Calculated properties

formula, symmetry, case, functional, remark, result
reaction Ta(N(CH3)2)(NH2)* + H* → Ta(NH2)* + HN(CH3)2* on N-terminated ε-TaN(10-11), -, -, RPBE//rev-vdW-DF2, -, activation energy relative to the separately adsorbed reactants 2.25 eV
sinoite (disilicon dinitride oxide), -, Au(i), r2SCAN with HSE06 band edges, a lower state may be missing; a charge may not be stable; the carriers may be the host's own; a further charge may be stable, most positive stable charge state 2 e
"Sn-doped Si3Ge (P-4m2, 1.5×10²¹ cm⁻³, 4.17% of Si sites substituted)", -, "ordered alloy, periodic array of neutral dopants, site beside 2 Si and 2 Ge, at the undoped r2SCAN lattice, site symmetry mm2, no spin-orbit coupling", TASK on r2SCAN geometries, "not checked against measurements; another form is close in energy, and other methods may prefer it", conduction band velocity renormalization v/v_undoped at the nominal Fermi level for one electron per dopant (corrected for Brillouin-zone folding) 1; conduction-band unfolding weight at the nominal Fermi energy for one electron per impurity 97 %; Sn-projected weight of the conduction band at the EF expected for one electron per dopant 3.9 %; pre-doping CB weight on the replaced atom at EF for 1 e⁻ per dopant 3.0 %
diamond cubic Si, Fd-3m, "Ge on Si's site next to interstitial H, charge +1, atom: Ge with 1 H at 1.66 Å and 3 Si at 2.38 Å, part of the defect", PBEsol ΔSCF on r2SCAN geometries, "such values missed their lab check; one k-point can split like atoms by about 0.3 eV; less sure, as charge may have moved towards the hole", Ge 2p BE shift referenced to the germanium-on-silicon defect with charge 0 0.87 eV
tetragonal (P42/nmc) Hf0.5Zr0.5O2 with Mg on 6.25% of the cation sites and compensating vacancies on 3.12% of the O sites, -, "clamped to the polar phase's (001) plane at -2% biaxial strain, in its own lowest orientation, one quasi-random Hf15Zr15Mg2O62 cell", DFT (r2SCAN), "not checked against measurements; the tetragonal cell is distorted, and is tetragonal only on average", shortest edge length of the pseudo-cubic unit cell 4.955 Å; intermediate pseudocubic lattice constant 5.132 Å; largest pseudocubic lattice parameter 5.193 Å
S adatom defect on a suspended 1T-ZrS2 monolayer, -, -, r2SCAN+rVV10+SOC, one charge is never the lowest in HSE06 (negative U); such values missed their lab check, (2+/+) charge transition level above the VBM 0.05 eV; (2+/+) charge transition level below the CBM 1.45 eV; vacuum-aligned ε(+2/+1) -6.71 eV; (+/0) charge transition level above the VBM -0.13 eV; donor ionization energy (+/0) 1.63 eV; vacuum-aligned ε(+1/0) -6.89 eV
"InGaZnO4 (amorphous, quench rate = 270 K/ps)", -, "Zn atom (bonded to 4 O at 1.89 to 2.03 Å), defect-free quenched configuration #8", HSE06 on r2SCAN geometries, such values missed their lab check; a learned potential made the glass, zinc-67 quadrupolar coupling C_Q 19.6 MHz
amorphous indium gallium zinc oxide with an atomic ratio of In:Ga:Zn = 1:1:4, -, nearest metal to an H on metal at interstitial H (charge -1), r2SCAN ΔSCF, "not checked against measurements; a learned potential made the glass; without the cell's charged background, about 0.2 eV higher per unit of positive charge; some sites include a lasting rearrangement of the glass; most sites probably have a lower form", "mean Ga 2p core-level binding-energy shift over 4 Ga sites (relative to the Ga mean in the defect-free film) -0.12 eV; lowest Ga 2p binding energy shift among 4 Ga sites with respect to the Ga average in the defect-free film -0.39 eV; highest gallium 2p binding-energy shift among the 4 sites occupied by gallium, with that element's mean in the defect-free film taken as zero 0.33 eV; mean Zn 2p core-level binding-energy shift over 10 Zn sites (relative to the Zn mean in the defect-free film) 0.22 eV; lowest Zn 2p binding energy shift among 10 Zn sites with respect to the Zn average in the defect-free film 0.03 eV; highest zinc 2p binding-energy shift among the 10 sites occupied by zinc, with that element's mean in the defect-free film taken as zero 0.48 eV"